First-principles data

With TASK, we obtain for a neutral Ga vacancy defect in Ga2Al3N5 (No. 119) (50-site supercell) a net spin moment of the cell of 2.998 μB and a largest spin moment on one atom of 0.567 μB. With r2SCAN+rVV10, we obtain for a neutral Sb vacancy defect in LaPt5Sb (No. 2) (42-site supercell) a density of states within about 0.4 eV of the Fermi level of 0.569 states/eV per atom. With PBEsol, we obtain for monoclinic NaNiO2 (100) (10.0 Å thick layer) a surface energy of 0.99 J/m². Calculations on the (100) surface of Rh5Ge2Si (Pbam) (5.4 Å film) with rev-vdW-DF2 yield a density of states within about 0.2 eV of the Fermi level of 0.928 states/eV per atom. Calculations on CrFeSi (No. 216) with MS2 (remark: doubtful: it includes the strain energy of another functional's geometry) yield a formation energy of -0.02 eV per atom. With HSE06+D3, we obtain for ScBi2SbSe6 (No. 8) a volume of 27.6 Å³ per atom. With HSE06, we obtain for CsRb3Sc4S8 (R3m) a volume of 24.8 Å³ per atom. With MACE-MPA-0 (machine-learned potential), we obtain for NbNi5 (No. 216) a formation energy of -0.18 eV per atom. Calculations on Ge at the P position (site 1 of 2) in MgSb2P2O10 (No. 1) (1 out of 6) with N12-SX yield a theoretical widest gap near the Fermi level of 1.605 eV, a theoretical gap between filled and empty levels of 1.152 eV, a net spin moment of the cell of 1 μB and a largest spin moment on one atom of 0.418 μB. With MACE-MPA-0 (machine-learned potential), we obtain for SrPbZr3O8 (No. 8) a transverse speed of sound in a polycrystal of 2.463 km/s and an elastic Debye temperature of 325.7 K. Calculations on Hg at the Al position (next to 9 Al and 3 Cu) in Ag3Cu2Al3 (No. 160) (1 out of 12) with PBEsol yield a substitution energy of 0.65 eV. Calculations on BaMg3 (110) (No. 225) (5.5 Å thick layer) with N12-SX yield a work function of 2.29 eV. With PBEsol, we obtain for CrMo2WPt4Pd4 (No. 25) a formation energy of -0.23 eV per atom. Calculations on Au at the W position in WAs2 (No. 12) (1 out of 12) with PET-OMat-S (machine-learned potential) yield a substitution energy of 1.63 eV. With r2SCAN, we obtain for Ni2Cu (001) (No. 141) (10.5 Å thick layer) a mean distance to the nearest neighbour of 2.435 Å, a distance between the film's outermost nuclei of 8.773 Å and a shortest distance between two atoms of 2.396 Å. With r2SCAN, we obtain for HfVBr6 (No. 162) a largest spin moment on one atom of 2.553 μB. Calculations on the (010) surface of Pb4SnSe2Te3 (Imm2) (12.6 Å film) with HISS (remark: doubtful: the k-points may have missed a band edge, or a crossing of bands) yield an electron affinity of 3.27 eV. Calculations on Be at the Sn position in 2H-SnS2 (No. 164) (1 out of 9) with M05-2X yield a theoretical widest gap near the Fermi level of 1.471 eV, a theoretical gap between filled and empty levels of 0.000 eV, a net spin moment of the cell of 2 μB and a largest spin moment on one atom of 0.249 μB. Experimentally, SnS2 (P-3m1) has a band gap of 2.1 eV (n-type). With PBEsol, we obtain for BaSrAgBi (No. 216) a formation energy of -0.65 eV per atom. With GW (G0W0 from r2SCAN), we obtain for Al2PSb (Fdd2) a theoretical band gap of 1.87 eV. Calculations on ScMo2Al4 (No. 139) with PET-OMAD-S (machine-learned potential) yield a shear modulus (Hill average) of 83.38 GPa, a Young's modulus (Hill average) of 206.3 GPa, an elastic constant C11 of 228.6 GPa, an elastic constant C12 of 93.64 GPa, an elastic constant C13 of 62.83 GPa and an elastic constant C33 of 282.8 GPa. With HSEsol+SOC, we obtain for the (010) surface of AgBi2O3F (P21/m) (5.3 Å film) a theoretical band gap of 2.95 eV. Calculations on rock-salt CaO with PBEsol yield a bulk modulus of 116 GPa. Experiment gives CaO (Fm-3m) a bulk modulus of 105.9 GPa (rocksalt). With r2SCAN, we obtain for vanadium at the Ti position in TiMoGe4 (No. 12) (1 out of 6) a density of states within about 0.4 eV of the Fermi level of 0.350 states/eV per atom.